Crystal; Symmetry; Method; ΔH_f [eV per atom]
Mn2FeO5; Cmcm; r²SCAN; -1.88
Cd3B2S6; R-3; r²SCAN+rVV10; -0.46